Computed values

Task: estimate the LAK on r²SCAN+rVV10 geometries result for γ-InSe (R3m) with Cl on 3.12% of the Se sites (5.3×10²⁰ cm⁻³) (bulk layered crystal, periodic array of neutral dopants, site beside 3 In (in its layer's upper half, along z), at the undoped r2SCAN+rVV10 lattice, no spin-orbit coupling) (remark: not checked against measurements).
Answer: free electrons per dopant 1

Q: What does TASK on r²SCAN geometries give for I-substituted SnO2 (P42/mnm, 1.04% of the O sublattice, dopant concentration 5.7×10²⁰ cm⁻³) (neutral-dopant supercell, cell held at the pristine r2SCAN lattice, mirror-only site symmetry, spin-orbit coupling omitted) (remark: not checked against measurements; another form is close in energy, and other methods may prefer it)?
A: The free electrons per dopant is 1.